Calculated properties

crystal, symmetry, system, theory, remark, vacuum work function [eV]
Pt₃TiSi₆, P3m1, "(112̄0) slab, 7.6 Å thick film", PBEsol, -, 4.79
Al₂Ag₂Ba, I4/mmm, "(100) slab, 8.9 Å thick film", mBEEF, -, 3.25
GaZnCuIr, -, "(100)-oriented slab, thickness ~10 Å, Ag replacing the outermost Cu atoms", r2SCAN, -, 4.51
Ni₃Co₄, Immm, "(100) slab, 3.6 Å thick film", vdW-DF2, -, 4.89
TaMo, Pmmm, "(110) surface, 11.7 Å film", LDA, -, 3.90
In₂GeSTe₂, I4mm, "(110) slab, 11.8 Å thick film", rev-vdW-DF2, doubtful, 4.38
Ga₂Mo₂Hf, -, "(100)-oriented slab, approximately 10 Å thick, indexed in the unit cell of the ordered structure", PBEsol, -, 4.42
Ni₄Rh₃, I4/mmm, "(101) slab, 7.8 Å thick film", LDA, -, 4.64
InCu₂Pd₈, C2/m, "(100) slab, 13.2 Å thick film", PBEsol, -, 4.89
Zr4TaN4, I4/m, "(001) surface, 4.6 Å film", PBEsol, -, 2.83
PdPt, P6̄m2, "(112̄0) slab, 9.5 Å thick film", PBEsol, -, 5.17
GaPt₂YGe, P4/nmm, "(100) slab, 8.3 Å thick film", r2SCAN, -, 4.25